Calculated properties

| Crystal | System | Method | Remark | Result |
|---|---|---|---|---|
| monoclinic HfO₂ | Mg_{Hf}-N_{O} pair, charge 0, at a 3-fold site of O, C1 symmetry, local vibrational mode: the only one, mainly a stretch of O-N | RPBE at r2SCAN's lattice | its lab check passed, but had no case like this | harmonic vibrational frequency 1021 1/cm |
| tetragonal HfO₂:Ti (P42/nmc, Ti at 6.25% of cations) | +3% biaxial strain relative to the polar phase's (111) plane, lowest-energy orientation for this phase, one Hf₃₀Ti₂O₆₄ SQS cell | PBEsol | not checked against measurements; the tetragonal cell is distorted, and is tetragonal only on average | theoretical band gap (counting any defect levels) 3.24 eV |